Computed values

Task: estimate the HSE result for the GaZn2Au2Sc (11-20) surface [P-3m1, #164] (4.5 Å thick layer).
Answer: density of states within about 0.2 eV of the Fermi level 0.283 states/eV per atom